Computed values

Compound, Space group, System, Functional, Remark, Result
Pd3Si-terminated Fe2P-type Pd2Si(0001) / 7 atomic planes of N-terminated rock-salt TiN(111) / Pd3Si-terminated Fe2P-type Pd2Si(0001) junction, -, "bottom-to-top order, 3:13:3 commensurate interface supercell (surface cells per layer), max. strain 2.6%, layer-to-layer twist of close-packed rows 7°, then 7°, top electrode twinned with respect to the bottom one", LAK + Landauer transport, the same calculation in r2SCAN missed its lab check on sharp joins of pure metals; an idealized interface, areal resistance 7.43 fΩ m²; average reflection probability R 78.5 %; Landauer conductance per unit area 0.1056 ×10¹⁵ S/m²
a-InGaZnO4 with a surface OH coverage of 6.9 per nm², -, "reaction [C4H9S]* + Ru(tmm)(CO)3 → [C4H9S]Ru(tmm)(CO)2* + CO (Ru(tmm)(CO)3 = tricarbonyl(trimethylenemethane)ruthenium) at a full inhibitor layer of butanethiol (bound by BuSH + OH* → C4H9S* + H2O; 5.2 per nm²), A = 1.16 nm², P = 10 Pa", transition-state theory on optB88-vdW//r2SCAN+rVV10, "not checked against measurements; a higher saddle may lie on the way; from a constrained structure, not a true saddle; one patch of a glass that a learned potential made; the slab has a lower form; with estimated vibrations", "Arrhenius activation energy Ea with the adsorbed state as initial state, T = 250 °C 2.83 eV; log k (base 10, k in s⁻¹) for the surface reaction from the adsorbed state at 250 °C -14.4; lg of the reactive collision probability at the surface at 250 °C -26.0"
H-terminated Si0.5Ge0.5(100)-(2×1) with one H per dimer atom, -, "etch step (*Ge)2(*SiH)Ge(OH) + H2O(g) → (*Ge)(*SiH)Ge(OH)2 + *GeH (H2O breaking the Ge-Ge back bond), lateral cell size: 1.22 nm²", r2SCAN+rVV10, "its k-points omit Γ, so the gap may be too wide; one random arrangement of the alloy", HOMO level of the slab before the etch step (E_vac = 0) -5.19 eV; LUMO level of the slab before the etch step (E_vac = 0) -3.55 eV
"Si-substituted InGaZnO4 (R3m, 11.1% of the Zn sublattice, 1.4×10²¹ cm⁻³)", -, "crystalline, separate Ga and Zn layers, periodic dopants (q = 0), undoped r2SCAN cell, w/o SOC", TASK on r2SCAN geometries, not checked against measurements, Fermi energy EF above the conduction-band minimum (CBM) 1.794 eV
non-crystalline In-Zn oxide of metal composition In:Zn = 5:1, -, hydroxyl's O at interstitial H (charge -1; with two electrons trapped on metals), r2SCAN ΔSCF, "a learned potential made the glass; without the cell's charged background, about 0.2 eV higher per unit of positive charge; most sites may ionize in a larger cell; most sites include a lasting rearrangement of the glass; most sites are probably less stable than at charge +1", "avg. ΔBE(O 1s) (8 sites, vs. mean O BE of the defect-free film) 1.15 eV; Eb(O 1s, lowest of 8 sites) − Eb(O 1s, defect-free film mean) 0.44 eV; O 1s core-level shift (CLS) from the mean O 1s BE of the defect-free film, maximum across 8 sites 1.52 eV"
the reaction Pt(CH3)2* + O* → Pt(CH2)(CH3)* + OH* on Pt(111), -, -, RPBE//rev-vdW-DF2, this method puts whole depositions too far uphill, ΔrE for separately adsorbed species -0.19 eV
clean Si(001)-2×1 terminated by a monolayer of As, -, "neutral As atom on Si's site, 2.36 nm² simulation cell", HSE06-D3(BJ)//r2SCAN+rVV10, r2SCAN+rVV10 missed its lab check; its electronic state is in doubt, "segregation energy from layer 9 to layer 2, negative if favorable 0.11 eV; energy change on moving the atom from the ninth to the third layer, between dimer rows 0.15 eV; segregation energy from the ninth to the third atomic layer (under a dimer row), negative if favourable -0.07 eV; ΔE_seg (L9 → L4, trough site between dimer rows), <0 favourable 0.09 eV; E_seg(9→4), site below a dimer row, negative = favourable -0.04 eV; segregation energy from the ninth to the sixth atomic layer, negative if favourable -0.01 eV"
gas-phase reaction Ta(NEt2)5 + NH3 → Ta(NH2)(NEt2)4 + HNEt2, -, -, PBE0-D3(BJ), -, absolute wavenumber of the transition state's imaginary normal mode 1287 cm⁻¹; transition-state N-H bond length (bond being broken) 1.252 Å; transition-state Ta-N bond length (bond being broken) 2.345 Å; RTS(N-H) for bond formation 1.344 Å; RTS(Ta-N) for bond formation 2.263 Å
dissociation of (CF3)2CHOH⁺ into CF3CHOH and CF3⁺ in the gas phase, -, parent molecule: hexafluoroisopropanol, ωB97M-V//ωB97X-D3(BJ), not checked against measurements, energy of dissociation at 0 K 1.43 eV
electron-attachment-induced fragmentation of vapor-phase C6F12O into CF3CF2C(O)C(CF3)2⁻ and neutral F, -, parent molecule: perfluoro(2-methyl-3-pentanone), r2SCAN-D4//ωB97X-D3(BJ), not checked against measurements, thermochemical threshold at 0 K 0.15 eV
Al6Re, "Cmcm, #63", "r²SCAN geometry, b < a < c setting", r2SCAN+SOC + Boltzmann transport with a constant mean free path, not checked against measurements, transverse orbital magnetoresistance Δρ/ρ at Bλ = 100 T nm (averaged over three axes) 1.5 %; transverse orbital magnetoresistance Δρ/ρ at Bλ = 1000 T nm (averaged over three axes) 36 %; orbital LMR at B × MFP = 100 T nm (mean of three axes) 0.53 %; orbital LMR at B × MFP = 1000 T nm (mean of three axes) 12 %
gas-phase dissociation Ti(iPr)(OMe)3⁻ → Ti(iPr)(OMe)2 + OCH3⁻, -, -, ωB97M-V//ωB97X-D3(BJ), not checked against measurements, energy of dissociation at 0 K 3.26 eV
polar orthorhombic (Pca21) Hf0.5Zr0.5O2, -, "clamped to the polar phase's (111) plane at +2% biaxial strain, in its own lowest orientation, one quasi-random Hf16Zr16O64 cell", r2SCAN+rVV10, not checked against measurements, "pseudocubic lattice parameter, shortest axis 5.082 Å; second-longest pseudocubic lattice parameter 5.096 Å; longest pseudocubic axis 5.299 Å"
short-circuited metal-insulator-metal stack of hexagonal wurtzite Al0.67Sc0.33N(0001) with SrO-terminated SrMoO3(001) on both sides, -, "8 cation planes thick, ordered alloy with zigzag chains of the rarer cation, cubic perovskite SrMoO3 strained to fit the film, abrupt single-domain model", r2SCAN+rVV10, not checked against measurements, minor principal strain imposed on the electrode to fit the film (positive in tension) 0.1 %; major principal strain imposed on the electrode to fit the film (positive in tension) 4.5 %
gas-phase reaction SiH3OCH(CH2N(CH3)2)(CH3) → SiHOCH(CH2N(CH3)2)(CH3) + H2, -, -, ωB97M-V//PBE0-D3(BJ) in PySCF, this method missed its lab check on main-group barriers, "ΔH‡(298 K), single step 256.9 kJ/mol"
zincblende BP, "F-43m, #216", Co-for-B substitution, r2SCAN with HSE06 band edges, this method missed its lab check, highest stable defect charge state 1 e; lowest value of q among the stable charge states -1 e
a-HfO2 with a surface OH coverage of 6.7 per nm², -, "reaction OH* + Hhfac → hfac* + H2O (Hhfac = hexafluoroacetylacetone (enol)), A = 1.19 nm², P = 10 Pa", transition-state theory on ωB97M-V//r2SCAN+rVV10, r2SCAN+rVV10 missed its lab check on sticking probabilities; one patch of a glass that a learned potential made; with estimated vibrations, lg of the reactive collision probability at the surface at 250 °C 0.0
gas-phase DEA channel CF3OCHF2 + e⁻ → CHF2O + CF3⁻, -, parent molecule: difluoromethyl trifluoromethyl ether, ωB97M-V//ωB97X-D3(BJ), not checked against measurements, thermochemical threshold at 0 K 2.63 eV
Mg impurity at the Σ9 (221)[1-10] symmetric tilt grain boundary in face-centered cubic Cu, -, solute coverage of one atom per 0.77 nm², r2SCAN, this method missed its lab check, "E_seg at the most favorable segregation site, relative to a substitutional site in bulk Cu (negative if bound) -0.33 eV"
surface step AlCl3* + CuCl* → AlCl4* + Cu* on the aluminum-terminated (001) face of θ-CuAl2, -, -, harmonic transition-state theory on r2SCAN+rVV10//rev-vdW-DF2, the same calculation in rev-vdW-DF2 missed its lab check on barriers; the surface itself rearranges, "log10 of the forward rate constant in site⁻¹ s⁻¹ at 200 °C and unit coverages 4.9; log10 of the forward rate constant in site⁻¹ s⁻¹ at 300 °C and unit coverages 6.2; log10 of the forward rate constant in site⁻¹ s⁻¹ at 400 °C and unit coverages 7.1; lg(k_rev/s⁻¹) at 300 °C, site-normalised, unit coverages 5.4"
non-crystalline In-Zn oxide of metal composition In:Zn = 1:3, -, "Zn atom (bonded to 5 O; 3.88 Å from the defect) at an O vacancy holding one H (charge +1; as H on metal; the missing O was bonded to 1 In and 3 Zn; nearest metals In at 1.9 Å, Zn at 2.0 Å, Zn at 2.0 Å, Zn at 2.3 Å and Zn at 3.4 Å)", r2SCAN, such values missed their lab check; a learned potential made the glass; includes a lasting rearrangement of the glass, ⁶⁷Zn NMR quadrupolar coupling parameter C_Q -22.3 MHz; quadrupole asymmetry parameter η 0.52
Si(100)-(2×1):H with H–Si–Si–H dimers, -, "Al atom (bonded to H and 3 Cl) of intact adsorbed AlCl3, adsorbed at a surface density of 0.85 × 10¹⁴ per cm²", HSE06 ΔSCF on r2SCAN+rVV10 geometries, not checked against measurements, Al 2p3/2 chemical shift referenced to the aluminum atom bonded to 3 Cl in the free AlCl3 molecule -2.79 eV
water-induced Si-C bond scission in the Si(OH)3-CH(SiH3)2 cluster model of SiC or SiCO in aqueous solution, -, "3 additional explicit water molecules, pure water, direct pathway without an adduct, not the lowest path found", ωB97M-V/C-PCM//B3LYP-D4, this method missed its lab check, Gibbs free energy barrier at 25 °C (largest rise from the reactants or any preceding minimum) 161.9 kJ/mol
rutile TiO2 with 1 Ge for Ti in 8 formula units, -, "(110) film clamped to the lattice of MoO2, space group Cm, the ideal rutile cell's axes a ≤ b, single domain at 0 K and fixed strain", PBEsol, "the same calculation in r2SCAN+rVV10 missed its lab check; for one orientation of the dopants; the cell is polar, so this may be a frozen ferroelectric's response; undoped rutile TiO2 comes out much too soft", lowest principal value of the static dielectric constant κ 38.6; intermediate principal component of the diagonalized static dielectric tensor 71.2; max. principal static k-value 80.9
Ru(0001) (clean surface), -, "surface Ru atom (bonded to 9 Ru, and to 2 C of the adsorbate; 0.2 Å above the adsorbate-free surface's top heavy atom) beside reacted tricarbonyl(1,3-cyclohexadiene)ruthenium (split into C8H8O2Ru (on Ru) and CO (on Ru)), adsorbed at a surface density of 0.99 × 10¹⁴ per cm²", RPBE ΔSCF on r2SCAN+rVV10 geometries, "its lab check passed, but had no case like this; other products may be lower", Ru 3d5/2 core-level binding energy relative to EF (calibrated against one experimental peak) 279.77 eV; ΔBE(Ru 3d5/2) vs. the substrate peak -0.22 eV
fluorinated m-ZrO2(-111) with 18.0 F/nm², -, "ligand transfer F* + SiCl4 → Cl* + SiFCl3, which hands Cl to a top Zr atom (originally bonded to 5 F and 3 O), in-plane supercell area: 1.33 nm2", RPBE//r2SCAN+rVV10, "r2SCAN+rVV10 missed its lab check on barriers; a higher saddle may lie on the way; includes a rearrangement after desorption; the starting site has a lower form; the surface is metastable, as it has a lower form; this method's largest rise lies between other states", "overall activation energy with desorption included, taken as the largest climb from any state to a later one 2.36 eV"
"bare WC(0001), ending in W", -, "reaction H2 → H* + H*, 0.88 nm² cell", r2SCAN+rVV10, -, "H-H distance at the transition state, for a bond that the reaction breaks 1.17 Å; lower limit on the imaginary-mode wavenumber at the TS 940 cm⁻¹; ZPE(TS) − ZPE(separated reactants) 0.02 eV"
W(110) (clean surface), -, "C atom (in C6H18N3Ti; bonded to 3 H and N; one of 6 alike) of the adsorbed product of the step Ti(NMe2)4 → Ti(NMe2)3* + NMe2*, adsorbed at a surface density of 0.88 × 10¹⁴ per cm²", r2SCAN on r2SCAN+rVV10 geometries, the product may have lower forms, "C Bader charge (ground state) 0.27 e; Q_Bader of C (final state, incl. core-hole charge) -0.80 e; Bader electrons gained by the adsorbate upon core-hole creation (overestimates the charge transfer) 0.57; CLS_max − CLS_min for C 1s over like atoms (initial state) 0.53 eV"
bixbyite In2O3, -, "vanadium-for-In substitution, most stable configuration of each charge state", r2SCAN, the supercell may bias an open shell's anisotropy; not checked against measurements, "biaxial strain coefficient of the defect formation energy ((001) plane, tensile positive), lowest value over all orientations, charge state +1, Fermi energy at the valence-band edge 73 meV/%; maximum dE_f/dε over defect orientations for biaxial tensile strain in the (001) plane, q = +1, EF at the VBM 99 meV/%; dE_f/dε for uniaxial stress ∥ [110] (ε > 0 in tension, q = +1, EF = E_VBM, min. over orientations) 13 meV/%; maximum strain derivative of the defect formation energy over orientations, uniaxial tension along [110], charge state +1, Fermi level at the VBM 36 meV/%"
"the aqueous conversion of [Cu(H2PO4)(H2O)3] (roughly tetrahedral, singlet, ligand bound by 1 phosphoryl O, protonated at phosphoryl O ×2) to [Cu(H2PO4)(H2O)] (linear, singlet, ligand bound by 1 phosphoryl O, protonated at phosphoryl O ×2)", -, "balanced by liquid water; ligand, in any protonation state: phosphate", ωB97M-V/SMD//B3LYP-D4 with no outer waters, not checked against measurements, change in standard Gibbs free energy at 25 °C -13.6 kJ/mol
Rh, "Fm-3m, #225", "He at an interstitial site, lowest-energy site, relative to He gas", r2SCAN+rVV10 on rescaled r2SCAN geometries, not checked against measurements, solution energy without ZPE correction 5.17 eV; energy of solution corrected for zero-point vibrations using r2SCAN frequencies 5.26 eV
interstitial-type H defect near the interface of a monoclinic HfO2(001) layer on non-crystalline SiO2, -, "z = 3.2 Å into a-SiO2 (z = 0 at interface 2), nearest bonded atoms 1 O at q = +1 and 1 Si at q = -1", HSE06, one site in one model; its depth differs with its charge; this method missed its lab check, effective U for charge state 0 -2.58 eV